| Crystal | Symmetry | Theory | Remark | Enthalpy of mixing ΔH$_{mix}$ from the C222 end members Ti$_2$SnO$_6$ and Ti$_2$GeO$_6$ [meV/atom] |
|---|---|---|---|---|
| Ti4SnGeO12 | C222 | rigid-ion Morse (force field) | doubtful: the cell and its end members may not have kept one structure | 4.846 |